Calculated properties

Compound; Space group; Case; Method; Remark; Result
Cl6Na3Sc; R-3, no. 148; constrained to the Na3LuCl6 lattice; PET-OMAD-S+D3(BJ) (machine-learned potential); -; "shear modulus (Hill average) 10.55 GPa; Young's modulus (Hill average) 27.17 GPa; elastic constant C11 31.40 GPa; elastic constant C12 12.74 GPa; elastic constant C13 16.80 GPa; elastic constant C33 39.20 GPa"
Hf4Se8Te2Zr; P3m1, no. 156; at a pressure of 6 GPa; r2SCAN+rVV10; -; volume 23.3 Å³/atom
CsMoO6Se; P312, no. 149; -; DFT (LDA); doubtful: it includes the strain energy of another functional's geometry; formation energy -1.70 eV/atom
TaMoN; P4/nmm; at 1.5 GPa; DFT (r2SCAN); -; theoretical band gap 0.00 eV
Cu3SbSe4; Pc; -; BLYP; -; density of states within about 0.4 eV of the Fermi level 0.547 states/eV per atom
BGaIn2Sb4; I-42m, no. 121; -; hybrid DFT (HSE06); doubtful: the gap is so narrow that the bands may be inverted; mean electron effective mass 0.03 m_e
GaMo4NiS8; F-43m, no. 216; -; hybrid DFT (HSE06); -; density of states within about 0.4 eV of the Fermi level 0.403 states/eV per atom
CrBiTe2; R-3m; at 4.5 GPa; DFT (r2SCAN); -; theoretical band gap 0.00 eV